Computed values

- BeGeAs₂ (I4̄2d): HSE06 highest zone-centre vibration of the computed cell 553.9 cm⁻¹
- CrRh5 (Cmmm): r²SCAN energy of formation -0.1 eV per atom
- ZnAlBTe₄ (I4̄): LDA shear modulus (Hill average) 23.81 GPa, Young's modulus (Hill average) 60.81 GPa, elastic constant C11 69.47 GPa, elastic constant C12 21.79 GPa, elastic constant C13 40.82 GPa
- Hf-Rh compound Hf₂Rh (I4/mcm): r²SCAN resistivity times mean free path, ρλ (along c) 13.88 10⁻¹⁶ Ω m²
- CN₂OS₂ (P2₁2₁2₁): DD-r²SCANH calculated smallest direct gap 5.004 eV
- AuAlSSe (Pm), lattice fixed to that of InAlSSe: r²SCAN+D3(BJ) density of states within about 0.2 eV of the Fermi level 0.464 states/eV per atom
- titanium vanadium aluminum carbide Ti₃V₃Al₂C₄ (P3̄m1): PET-MAD-S 1.6 (machine-learned potential) elastic constant C44 144.7 GPa, Poisson's ratio (Hill average) 0.169, longitudinal speed of sound in a polycrystal 8.523 km/s, transverse speed of sound in a polycrystal 5.380 km/s, elastic Debye temperature 774.5 K
- Ti-W-Al compound Ti₂WAl₅ (Pmmm): SCAN volume 15 Å³ per atom
- ordered Mg₀.₇₅Zn₀.₂₅Au (P4/mmm): PET-MAD-S 1.6 (machine-learned potential) energy of formation -0.5 eV per atom
- Cu₂MnSiSe₄ (I4̄2m), biaxially strained by +1.6% in the (001) plane, cell otherwise fixed: PBEsol largest spin moment on one atom 4.225 μB, energy relative to the unstrained cell 5.143 meV/atom, mean in-plane stress, positive in tension 2.367 GPa
- ordered MnFeIn₀.₅Ga₁.₅ (Fmmm): PBEsol (remark: not the ground state) volume 13 Å³ per atom
- rubidium magnesium copper selenide RbMgCuSe₂ (Cmme): r²SCAN lowest optical phonon at the zone centre (negative if imaginary) -43.41 cm⁻¹, mean electronic relative permittivity 4.409, long-wavelength refractive index (mean over directions) 2.100
- Ta3Nb4 (I4/mmm), -1.6% biaxial strain in the (001) plane: PBEsol density of states within about 0.2 eV of the Fermi level 1.435 states/eV per atom, energy relative to the unstrained cell 5.995 meV/atom, mean in-plane stress, positive in tension -4.097 GPa
- Ag2Cu (P4/nmm): HSE06 density of states within about 0.2 eV of the Fermi level 0.225 states/eV per atom
- La-Pb-Ga compound La₃Pb₂Ga (P3̄m1): HSE06 energy of formation -0.6 eV per atom
- Ca4Zn3CdSi4 (Imm2): PET-MAD-S 1.6 (machine-learned potential) (remark: doubtful: the cell and its end members may not have kept one structure) energy of mixing from CaZnSi and CaCdSi in the P63/mmc structure 8.842 meV/atom